Relaxed structures from a DFT study of interstitial Au at the 90° Shockley partial in Si (Fd-3m)

They can include metastable forms and reference structures, such as a clean host or a free molecule. Learned potentials proposed many of the starting structures, and made any amorphous part.

The defect in the dipole's cell (AuSi576, net moment 1 μB), relaxed in r2SCAN:
577
Lattice="18.8433 -18.9121 -0.0004 21.0148 18.9121 -0.0003 0 0 15.3992" pbc="T T T"
Si 16.448 -13.007 0.04
Si 23.085 -12.987 0.043
Si 18.664 -12.211 0.037
Si 25.257 -12.148 0.039
Si 11.926 -9.86 0.027
Si 7.473 -6.651 0.045
Si 9.706 -5.791 0.042
Si 30.683 5.862 -0.001
Si 32.937 6.65 0.033
Si 26.248 9.061 0
Si 28.486 9.865 0.026
Si 15.184 12.157 0.025
Si 21.764 12.203 0.029
Si 17.383 12.925 -0.002
Si 23.976 12.997 0.04
Si 17.333 15.253 0.009
Si 21.011 -16.153 0.091
Si 16.542 -15.366 0.082
Si 9.698 -3.375 0.064
Si 31.854 -2.909 0.074
Si 5.079 -2.747 0.099
Si 38.064 -0.401 0.107
Si 35.845 0.393 0.087
Si 35.342 2.722 0.082
Si 8.643 2.899 0.128
Si 4.342 3.571 0.097
Si 23.886 15.356 0.078
Si 19.473 16.143 0.061
Si 2.502 0.403 0.174
Si 31.82 -0.601 0.309
Si 4.754 -0.391 0.251
Si 9.092 0.621 0.527
Si 11.357 0.629 1.425
Si 15.733 -0.401 1.696
Si 24.625 0.404 1.734
Si 19.886 -3.555 1.837
Si 13.146 -3.48 1.823
Si 26.452 -3.547 1.847
Si 15.444 -2.748 1.823
Si 22.12 -2.744 1.834
Si 22.373 -0.391 1.773
Si 28.749 -0.443 1.755
Si 17.991 0.389 1.764
Si 18.272 2.738 1.823
Si 24.937 2.75 1.842
Si 11.771 2.911 1.786
Si 20.507 3.542 1.838
Si 27.231 3.496 1.849
Si 13.984 3.596 1.807
Si 14.048 5.936 1.847
Si 15.265 -9.887 1.923
Si 21.948 -9.842 1.921
Si 28.52 -9.791 1.872
Si 17.502 -9.086 1.916
Si 24.144 -9.027 1.914
Si 30.744 -6.778 1.87
Si 17.543 -6.716 1.877
Si 24.169 -6.68 1.881
Si 13.082 -5.862 1.877
Si 19.777 -5.917 1.873
Si 26.376 -5.894 1.866
Si 28.67 -2.808 1.858
Si 20.623 5.9 1.872
Si 27.315 5.873 1.89
Si 29.573 6.642 1.95
Si 16.255 6.699 1.869
Si 22.853 6.697 1.883
Si 9.683 6.804 1.864
Si 16.282 9.042 1.907
Si 22.896 9.059 1.917
Si 11.903 9.817 1.87
Si 18.484 9.834 1.914
Si 25.125 9.849 1.929
Si 17.696 -16.158 2.006
Si 19.891 -15.355 2.008
Si 19.785 -12.999 1.965
Si 15.267 -12.276 1.955
Si 21.983 -12.198 1.962
Si 10.808 -9.033 1.951
Si 10.825 -6.628 1.955
Si 32.93 -5.991 1.959
Si 6.32 -5.884 1.976
Si 32.931 -3.656 2.011
Si 6.253 -3.513 2.013
Si 35.157 -2.944 1.973
Si 8.472 -2.65 2.025
Si 35.131 -0.627 2.033
Si 31.659 2.737 1.975
Si 5.439 2.769 2.032
Si 34.051 3.36 1.986
Si 7.566 3.664 2.04
Si 34.039 5.786 1.962
Si 7.506 5.996 1.969
Si 29.597 9.042 1.952
Si 18.46 12.183 1.95
Si 25.11 12.219 1.961
Si 20.653 12.991 1.96
Si 20.559 15.347 1.999
Si 22.751 16.147 2.011
Si 1.436 -0.404 2.094
Si 39.046 0.397 2.079
Si 30.828 0.526 2.139
Si 5.817 0.423 2.201
Si 8.094 -0.312 2.386
Au 32.888 -0.633 2.621
Si 12.371 -0.307 3.419
Si 14.661 0.402 3.596
Si 12.026 -2.65 3.74
Si 19.061 -0.408 3.698
Si 25.522 -0.398 3.725
Si 21.309 0.402 3.712
Si 27.713 0.375 3.663
Si 14.988 2.746 3.724
Si 10.77 3.761 3.736
Si 18.624 -9.861 3.844
Si 25.225 -9.82 3.842
Si 14.158 -9.067 3.843
Si 20.839 -9.063 3.839
Si 27.422 -9.04 3.799
Si 14.192 -6.683 3.804
Si 20.868 -6.706 3.803
Si 27.428 -6.718 3.787
Si 29.649 -6.035 3.783
Si 16.444 -5.915 3.797
Si 23.079 -5.9 3.8
Si 29.669 -3.724 3.767
Si 16.544 -3.55 3.754
Si 23.17 -3.548 3.768
Si 18.803 -2.761 3.759
Si 25.382 -2.754 3.763
Si 28.283 2.692 3.816
Si 21.586 2.752 3.763
Si 17.21 3.534 3.751
Si 23.842 3.548 3.773
Si 17.317 5.89 3.79
Si 23.956 5.91 3.807
Si 10.776 6.067 3.776
Si 12.994 6.744 3.776
Si 19.534 6.687 3.802
Si 26.207 6.685 3.821
Si 19.575 9.043 3.837
Si 13 9.065 3.797
Si 15.199 9.83 3.838
Si 21.787 9.844 3.847
Si 21.009 -16.156 3.941
Si 16.523 -15.382 3.911
Si 16.437 -13.02 3.882
Si 23.082 -12.991 3.892
Si 18.654 -12.221 3.88
Si 25.254 -12.154 3.887
Si 11.92 -9.871 3.87
Si 7.475 -6.653 3.896
Si 9.707 -5.792 3.892
Si 9.7 -3.376 3.913
Si 35.321 2.7 3.907
Si 4.34 3.568 3.946
Si 30.668 5.836 3.914
Si 32.924 6.635 3.885
Si 26.247 9.062 3.852
Si 28.486 9.863 3.88
Si 15.177 12.164 3.883
Si 21.763 12.203 3.882
Si 17.37 12.947 3.899
Si 23.976 12.996 3.892
Si 23.886 15.355 3.931
Si 19.457 16.148 3.939
Si 31.799 -2.829 3.954
Si 5.079 -2.748 3.95
Si 38.015 -0.402 4.038
Si 2.5 0.401 4.027
Si 8.645 2.899 3.977
Si 30.617 3.44 3.957
Si 17.305 15.282 3.958
Si 4.753 -0.392 4.101
Si 35.755 0.362 4.051
Si 31.09 -0.563 4.424
Si 9.097 0.622 4.375
Si 11.361 0.629 5.274
Si 28.882 -0.64 5.383
Si 15.733 -0.402 5.547
Si 17.991 0.387 5.619
Si 11.771 2.912 5.635
Si 28.519 -9.79 5.721
Si 30.737 -6.777 5.718
Si 17.549 -6.705 5.728
Si 24.148 -6.708 5.728
Si 13.083 -5.864 5.725
Si 19.78 -5.912 5.726
Si 26.352 -5.944 5.71
Si 19.882 -3.554 5.692
Si 26.398 -3.613 5.685
Si 13.147 -3.481 5.672
Si 28.607 -2.935 5.671
Si 15.445 -2.749 5.673
Si 22.113 -2.746 5.694
Si 22.322 -0.392 5.668
Si 24.542 0.422 5.663
Si 18.271 2.736 5.674
Si 24.914 2.761 5.713
Si 20.505 3.541 5.693
Si 27.203 3.521 5.738
Si 13.984 3.597 5.657
Si 14.047 5.936 5.697
Si 20.623 5.899 5.724
Si 16.253 6.698 5.719
Si 22.853 6.697 5.737
Si 9.684 6.805 5.713
Si 11.902 9.817 5.72
Si 17.685 -16.157 5.849
Si 13.081 -13.036 5.81
Si 19.778 -13.003 5.811
Si 15.308 -12.226 5.802
Si 21.975 -12.206 5.809
Si 15.286 -9.854 5.772
Si 21.937 -9.854 5.769
Si 17.517 -9.068 5.765
Si 10.809 -9.037 5.8
Si 24.132 -9.047 5.763
Si 10.827 -6.63 5.803
Si 32.912 -5.962 5.799
Si 6.322 -5.885 5.826
Si 35.002 -2.773 5.844
Si 34.168 3.502 5.834
Si 27.305 5.891 5.758
Si 7.507 5.997 5.818
Si 29.564 6.657 5.827
Si 16.281 9.042 5.757
Si 22.896 9.059 5.768
Si 29.595 9.051 5.814
Si 18.485 9.827 5.771
Si 25.126 9.849 5.782
Si 18.462 12.173 5.816
Si 25.112 12.218 5.812
Si 20.652 12.992 5.813
Si 19.883 -15.357 5.853
Si 32.861 -3.623 5.87
Si 6.256 -3.513 5.862
Si 8.475 -2.65 5.874
Si 31.93 2.677 5.858
Si 5.441 2.77 5.88
Si 7.567 3.665 5.889
Si 20.562 15.348 5.855
Si 22.754 16.147 5.866
Si 1.452 -0.404 5.954
Si 34.595 -0.432 5.956
Si 5.824 0.424 6.046
Si 39.069 0.406 5.951
Si 8.098 -0.311 6.233
Si 32.291 0.338 6.183
Si 12.371 -0.307 7.269
Si 27.986 0.322 7.376
Si 14.661 0.402 7.447
Si 25.701 -0.399 7.508
Si 27.423 -6.727 7.639
Si 29.643 -6.046 7.637
Si 16.446 -5.912 7.648
Si 29.649 -3.741 7.613
Si 16.542 -3.549 7.608
Si 23.189 -3.538 7.619
Si 18.8 -2.761 7.615
Si 12.027 -2.651 7.589
Si 25.409 -2.747 7.605
Si 19.043 -0.407 7.566
Si 21.282 0.405 7.594
Si 14.986 2.747 7.575
Si 28.37 2.666 7.618
Si 21.579 2.753 7.623
Si 17.207 3.532 7.601
Si 23.833 3.556 7.64
Si 10.769 3.763 7.586
Si 17.316 5.887 7.638
Si 10.776 6.068 7.627
Si 12.994 6.746 7.626
Si 12.999 9.067 7.647
Si 16.449 -13 7.734
Si 23.082 -12.992 7.74
Si 18.665 -12.211 7.731
Si 25.253 -12.156 7.737
Si 11.925 -9.86 7.723
Si 18.632 -9.851 7.695
Si 25.223 -9.823 7.692
Si 14.164 -9.059 7.693
Si 20.847 -9.056 7.69
Si 27.42 -9.046 7.651
Si 14.193 -6.678 7.656
Si 20.877 -6.698 7.655
Si 7.476 -6.648 7.749
Si 23.091 -5.894 7.651
Si 9.709 -5.792 7.741
Si 30.703 5.799 7.743
Si 23.952 5.916 7.665
Si 19.533 6.683 7.653
Si 26.202 6.693 7.684
Si 32.942 6.651 7.735
Si 19.576 9.038 7.689
Si 26.247 9.068 7.708
Si 15.195 9.842 7.679
Si 21.786 9.844 7.696
Si 28.486 9.87 7.736
Si 15.168 12.179 7.719
Si 21.766 12.202 7.73
Si 17.349 12.993 7.725
Si 23.978 12.996 7.741
Si 21.01 -16.154 7.786
Si 16.549 -15.361 7.768
Si 9.703 -3.375 7.762
Si 31.776 -2.865 7.81
Si 5.084 -2.745 7.798
Si 37.951 -0.403 7.844
Si 35.35 2.744 7.772
Si 8.645 2.901 7.827
Si 30.71 3.383 7.762
Si 4.341 3.569 7.793
Si 17.258 15.347 7.766
Si 23.892 15.355 7.78
Si 19.435 16.154 7.776
Si 4.771 -0.389 7.949
Si 2.526 0.407 7.872
Si 35.677 0.384 7.863
Si 31.321 -0.586 8.216
Si 9.098 0.623 8.223
Si 11.36 0.631 9.122
Si 29.068 -0.602 9.198
Si 15.724 -0.401 9.404
Si 26.435 -3.58 9.533
Si 13.145 -3.48 9.525
Si 19.894 -3.548 9.543
Si 28.652 -2.889 9.517
Si 15.443 -2.748 9.526
Si 22.13 -2.741 9.542
Si 22.398 -0.392 9.493
Si 17.978 0.389 9.479
Si 24.661 0.402 9.461
Si 18.264 2.738 9.527
Si 24.956 2.749 9.545
Si 11.77 2.914 9.486
Si 20.498 3.541 9.546
Si 13.982 3.6 9.508
Si 14.045 5.94 9.548
Si 15.292 -9.846 9.623
Si 21.946 -9.845 9.62
Si 28.519 -9.791 9.574
Si 17.523 -9.061 9.616
Si 24.142 -9.036 9.614
Si 30.739 -6.778 9.572
Si 17.556 -6.698 9.579
Si 24.165 -6.692 9.579
Si 13.083 -5.861 9.577
Si 19.788 -5.906 9.576
Si 26.371 -5.919 9.561
Si 27.259 3.487 9.554
Si 20.62 5.896 9.574
Si 27.327 5.867 9.593
Si 16.252 6.701 9.564
Si 22.847 6.702 9.588
Si 9.683 6.804 9.565
Si 16.28 9.044 9.597
Si 22.896 9.062 9.618
Si 11.902 9.817 9.573
Si 18.479 9.842 9.609
Si 25.124 9.855 9.632
Si 18.452 12.195 9.64
Si 17.701 -16.148 9.697
Si 19.896 -15.351 9.703
Si 13.09 -13.023 9.665
Si 19.787 -12.996 9.662
Si 15.317 -12.216 9.655
Si 21.984 -12.199 9.66
Si 10.812 -9.031 9.65
Si 10.827 -6.626 9.655
Si 32.921 -5.975 9.654
Si 6.322 -5.877 9.674
Si 32.867 -3.642 9.715
Si 6.258 -3.508 9.71
Si 35.006 -2.768 9.701
Si 8.478 -2.649 9.723
Si 39.06 0.408 9.741
Si 31.958 2.657 9.714
Si 5.44 2.77 9.731
Si 34.181 3.518 9.69
Si 7.566 3.666 9.74
Si 7.505 5.997 9.669
Si 29.587 6.633 9.656
Si 29.604 9.038 9.655
Si 25.113 12.222 9.661
Si 20.649 12.994 9.654
Si 20.556 15.349 9.689
Si 22.751 16.149 9.704
Si 1.446 -0.402 9.771
Si 34.65 -0.417 9.831
Si 5.833 0.426 9.896
Si 8.105 -0.31 10.084
Si 32.369 0.32 10.065
Si 12.363 -0.306 11.121
Si 28.079 0.313 11.225
Si 14.651 0.403 11.299
Si 12.024 -2.65 11.441
Si 19.07 -0.406 11.403
Si 25.769 -0.393 11.353
Si 21.326 0.401 11.419
Si 14.983 2.747 11.425
Si 10.769 3.762 11.437
Si 18.639 -9.844 11.546
Si 25.227 -9.818 11.544
Si 14.168 -9.054 11.545
Si 20.854 -9.049 11.54
Si 27.423 -9.038 11.502
Si 14.196 -6.674 11.507
Si 20.886 -6.691 11.505
Si 27.431 -6.716 11.49
Si 29.651 -6.032 11.49
Si 16.45 -5.908 11.498
Si 23.101 -5.885 11.501
Si 29.666 -3.725 11.466
Si 16.547 -3.545 11.457
Si 23.207 -3.529 11.468
Si 18.808 -2.757 11.462
Si 25.432 -2.735 11.455
Si 28.392 2.664 11.468
Si 21.591 2.752 11.462
Si 17.203 3.537 11.452
Si 23.847 3.548 11.467
Si 17.313 5.892 11.487
Si 23.957 5.91 11.504
Si 10.775 6.068 11.478
Si 12.992 6.75 11.48
Si 19.531 6.685 11.497
Si 26.208 6.686 11.513
Si 19.576 9.038 11.523
Si 12.996 9.073 11.503
Si 26.249 9.064 11.548
Si 15.201 9.827 11.528
Si 21.785 9.846 11.544
Si 21.009 -16.152 11.639
Si 16.567 -15.35 11.619
Si 16.461 -12.991 11.585
Si 23.083 -12.989 11.593
Si 18.674 -12.203 11.582
Si 25.255 -12.152 11.589
Si 11.928 -9.853 11.574
Si 7.474 -6.645 11.592
Si 9.708 -5.791 11.592
Si 9.7 -3.375 11.614
Si 5.084 -2.745 11.644
Si 35.374 2.754 11.619
Si 30.729 3.387 11.604
Si 4.341 3.571 11.645
Si 30.713 5.805 11.588
Si 32.949 6.661 11.586
Si 28.485 9.874 11.569
Si 15.182 12.157 11.564
Si 21.766 12.204 11.573
Si 17.36 12.981 11.57
Si 23.978 12.998 11.587
Si 17.276 15.331 11.605
Si 23.892 15.357 11.621
Si 19.45 16.149 11.618
Si 31.805 -2.877 11.661
Si 38.031 -0.399 11.67
Si 2.517 0.406 11.703
Si 35.802 0.409 11.671
Si 8.644 2.901 11.678
Si 4.764 -0.389 11.789
Si 31.395 -0.594 12.085
Si 9.094 0.623 12.078
Si 11.355 0.63 12.977
Si 29.141 -0.587 13.093
Si 15.73 -0.401 13.245
Si 22.414 -0.389 13.336
Si 17.988 0.39 13.314
Si 24.681 0.404 13.295
Si 11.769 2.912 13.336
Si 28.52 -9.786 13.425
Si 30.737 -6.756 13.435
Si 17.559 -6.695 13.428
Si 24.172 -6.685 13.431
Si 13.083 -5.861 13.427
Si 19.792 -5.903 13.425
Si 26.379 -5.907 13.413
Si 26.453 -3.567 13.387
Si 13.146 -3.48 13.374
Si 19.9 -3.545 13.39
Si 28.672 -2.865 13.372
Si 15.443 -2.747 13.374
Si 22.138 -2.738 13.389
Si 18.271 2.74 13.372
Si 24.948 2.753 13.384
Si 20.506 3.544 13.387
Si 27.236 3.502 13.377
Si 13.982 3.597 13.357
Si 14.046 5.936 13.397
Si 20.622 5.901 13.42
Si 27.318 5.879 13.431
Si 16.252 6.699 13.417
Si 22.853 6.698 13.432
Si 9.684 6.808 13.416
Si 11.899 9.833 13.429
Si 18.488 9.819 13.45
Si 13.101 -13.011 13.514
Si 19.786 -12.995 13.516
Si 15.325 -12.21 13.506
Si 21.983 -12.196 13.512
Si 15.296 -9.841 13.474
Si 21.948 -9.842 13.471
Si 17.527 -9.058 13.466
Si 10.811 -9.031 13.501
Si 24.145 -9.03 13.465
Si 10.827 -6.626 13.506
Si 32.938 -6.005 13.498
Si 6.32 -5.883 13.524
Si 32.905 -3.683 13.542
Si 35.037 -2.795 13.539
Si 34.202 3.534 13.539
Si 7.506 5.999 13.52
Si 29.568 6.669 13.476
Si 16.282 9.041 13.451
Si 22.896 9.06 13.465
Si 29.596 9.06 13.49
Si 25.125 9.849 13.477
Si 18.471 12.162 13.472
Si 25.11 12.219 13.509
Si 20.657 12.989 13.502
Si 20.573 15.345 13.532
Si 17.696 -16.149 13.556
Si 19.892 -15.35 13.559
Si 6.253 -3.512 13.561
Si 8.472 -2.65 13.574
Si 1.471 -0.4 13.62
Si 34.799 -0.431 13.593
Si 39.101 0.412 13.586
Si 31.98 2.697 13.559
Si 5.439 2.771 13.581
Si 7.566 3.667 13.59
Si 22.763 16.148 13.55
Si 5.814 0.424 13.748
Si 32.598 0.394 13.789
Si 8.091 -0.311 13.935
Si 12.368 -0.307 14.97
Si 28.075 0.347 15.072
Si 14.659 0.403 15.146
Si 19.062 -0.406 15.243
Si 25.764 -0.386 15.206
Si 27.438 -6.7 15.345
Si 16.447 -5.912 15.347
Si 29.673 -3.66 15.339
Si 16.545 -3.548 15.304
Si 23.208 -3.528 15.318
Si 18.804 -2.758 15.307
Si 25.435 -2.729 15.305
Si 12.024 -2.65 15.29
Si 21.312 0.403 15.251
Si 14.988 2.747 15.273
Si 28.346 2.701 15.297
Si 21.59 2.753 15.309
Si 17.209 3.535 15.3
Si 23.848 3.547 15.315
Si 10.768 3.761 15.286
Si 17.317 5.891 15.338
Si 10.775 6.066 15.327
Si 12.993 6.743 15.326
Si 19.534 6.688 15.35
Si 13 9.064 15.347
Si 18.633 -9.851 15.397
Si 25.231 -9.811 15.394
Si 14.163 -9.06 15.395
Si 20.849 -9.052 15.391
Si 27.428 -9.026 15.353
Si 14.194 -6.678 15.357
Si 20.883 -6.693 15.355
Si 29.652 -5.986 15.356
Si 23.099 -5.884 15.35
Si 30.641 3.478 15.379
Si 23.957 5.909 15.353
Si 26.209 6.682 15.365
Si 19.574 9.043 15.382
Si 15.202 9.826 15.383
Si 21.787 9.844 15.394
